DFT results

TASK predicts that CuBa₂O₂F (R3̄m, rhombohedral) (under biaxial strain of -1% in the (0001) plane) has a calculated Eg of 3.24 eV. HSE06 hybrid DFT predicts that ScBaSiF (P4/nmm, tetragonal) (under biaxial strain of +0.75% in the (100) plane) (remark: doubtful: the k-points may have missed a band edge, or a crossing of bands) has a calculated Eg of 1.39 eV. HSE06 hybrid DFT gives Co₈N (Fm3̄m, cubic) a calculated Eg of 0.00 eV. GGA-PBEsol predicts that CuInSnTe3Se (P1) has a calculated Eg of 0.21 eV. WC predicts that RbLiBr2 (Immm) has a calculated Eg of 4.16 eV. optB88-vdW gives chalcopyrite copper gallium selenide (under biaxial strain of +1% in the (100) plane) a calculated Eg of 0.00 eV. In the lab, unstrained CuGaSe2 (chalcopyrite, I-42d) shows a band gap of 1.66 eV. r2SCAN meta-GGA gives Cd₃LiRbO₄ (Cm, monoclinic) (uniaxial strain ε = +0.5% along [010]) a calculated Eg of 1.22 eV. HSE06 hybrid DFT predicts that InYGe₂O₇ (C2, monoclinic) has a calculated Eg of 4.78 eV. LAK gives Ba2Zn2SiPb (P-6m2) a calculated Eg of 0.00 eV. HSE06 hybrid DFT predicts that Ba₃AsCl₃ (Pm3̄m, cubic) (in the unit cell of Sr₃AsCl₃) has a calculated Eg of 1.07 eV. HSE06 hybrid DFT predicts that Zn3HgS4 (Cmmm) (remark: doubtful) has a calculated Eg of 0.39 eV. HSEsol predicts that Nb₃W₅ (Pm, monoclinic) has a calculated Eg of 0.00 eV. HSE06 hybrid DFT predicts that AuMnHf₂ (P4/mmm, tetragonal) (in the unit cell of Hf₂MoAu) has a calculated Eg of 0.00 eV. DFT-LDA predicts that AuNiPt₈ (P4/m, tetragonal) has a calculated Eg of 0.00 eV. HSE06 hybrid DFT gives CdAlAsS (R3m) (on the lattice of CdAlSbS) a calculated Eg of 1.47 eV. GW (G0W0 from PBE) predicts that AgC2N3 (Pnma) has a calculated Eg of 5.43 eV.